Simulation summary

- tetragonal Co4Nb3Ti in P4/mmm, (001) plane strained biaxially by -2%: DFT-LDA net magnetic moment μ 0.00 Bohr magnetons per atom
- CdI2 (cadmium diiodide), two-dimensional crystal: PBE+D3(BJ) lowest optical phonon frequency at Γ (imaginary shown as negative) 48.35 1/cm